Calculated properties

According to PBEsol, Sc3S4 [I4/mmm, No. 139] (under biaxial strain of -0.8% in the (100) plane) has an electron-phonon coupling constant λ of 0.244 and an electrons' mean free path at 300 K of 10.54 nm.

At the r²SCAN level, B19 WIr [Pmma, No. 51] shows an electron-phonon coupling constant λ of 0.501 and an electrons' mean free path at 300 K of 7.692 nm.

According to PBEsol, Au3Cd [Pm-3m, No. 221] has an electron-phonon coupling constant λ of 0.304 and an electrons' mean free path at 300 K of 16.03 nm.

According to r²SCAN, Mo3V [Cmcm, No. 63] has an electron-phonon coupling constant λ of 0.254 and an electrons' mean free path at 300 K of 16.50 nm.

At the r²SCAN level, Ti2TaMo3 [Cmm2, No. 35] shows an electron-phonon coupling constant λ of 1.040 and an electrons' mean free path at 300 K of 2.926 nm.

According to PBEsol, ZrTi2N [Cmmm, No. 65] (using the ZrTi2O cell parameters) has an electron-phonon coupling constant λ of 0.200 and an electrons' mean free path at 300 K of 11.68 nm.

At the r²SCAN level, Li2PdAl [F-43m] (on the lattice of Li2AgAl) shows an electron-phonon coupling constant λ of 0.451 and an electrons' mean free path at 300 K of 9.443 nm.

At the r²SCAN level, Ta2WVC4 [Amm2, No. 38] (remark: doubtful) shows an electron-phonon coupling constant λ of 1.186 and an electrons' mean free path at 300 K of 1.389 nm.

At the PBEsol level, Hf2ZrVN4 [Pmm2] (on the lattice of Hf2ZrTaN4) shows an electron-phonon coupling constant λ of 0.700 and an electrons' mean free path at 300 K of 2.634 nm.

At the PBEsol level, MoP2 [Cmc21, No. 36] (remark: doubtful) shows an electron-phonon coupling constant λ of 0.181 and an electrons' mean free path at 300 K of 16.44 nm.

According to PBEsol, Ca2Li3Ga [Cm, No. 8] (using the Ca2Au3Ga cell parameters) has an electron-phonon coupling constant λ of 0.775 and an electrons' mean free path at 300 K of 2.369 nm.

At the r²SCAN level, V6C3N2 [C2/m, No. 12] shows an electron-phonon coupling constant λ of 0.599 and an electrons' mean free path at 300 K of 3.302 nm.

At the PBEsol level, BaCa2Mg [Fm-3m, No. 225] (remark: doubtful: two programs disagree under PBEsol) shows an electron-phonon coupling constant λ of 0.214.

At the r²SCAN level, Ta [Im-3m] shows an electron-phonon coupling constant λ of 1.020 and an electrons' mean free path at 300 K of 3.350 nm. In experiments on it, the electron–phonon coupling constant is 0.65 (empirical value).

According to r²SCAN, ordered NbAs0.5P0.5 [Imm2, No. 44] (remark: doubtful) has an electron-phonon coupling constant λ of 0.063 and an electrons' mean free path at 300 K of 33.83 nm.

At the r²SCAN level, LuRu [Pm-3m] shows an electron-phonon coupling constant λ of 0.361 and an electrons' mean free path at 300 K of 11.49 nm.